DFT results

Q: What does r²SCAN+rVV10 give for Al2GeSe (P-4m2)?
A: The formation energy from the elements is -0.41 eV atom⁻¹.